r2SCAN+rVV10 predicts that La2MgCoTe (space group No. 123) has a states at the Fermi level per eV per atom of its element (La 5d) of 0.62, a states at the Fermi level per eV per atom of its element (La 4f) of 0.099, a states at the Fermi level per eV per atom of its element (Co 3d) of 0.24, a states at the Fermi level per eV per atom of its element (Te 5s) of 0.011 and a states at the Fermi level per eV per atom of its element (Te 5p) of 0.053.

r2SCAN+rVV10 gives Tl5ICl8 (space group I-4) a volume of 29.8 Å³ per atom.

r2SCAN meta-GGA predicts that VFeP (space group Pnma) has a log moment slope with log volume of 11.9 and a hydrostatic bulk modulus of 222 GPa.

r2SCAN meta-GGA predicts that ordered TiGe0.5Si0.5 (space group No. 11) has an absorption of a small sphere in water (400 to 700 nm) of 16 μm²/μm³ and an absorption of a small sphere in water (700 to 1350 nm) of 5.2 μm²/μm³.